Calculated properties

Formula  Space group  Case  Functional  Remark  Result
SmCuSb2  P4/nmm, tetragonal  (101) face  PBEsol  -  work function 4.45 eV
Cu2NiSiO5  C2/c  -  r2SCAN+U  the magnetic order is undecided  net magnetic moment 0.00 μB per atom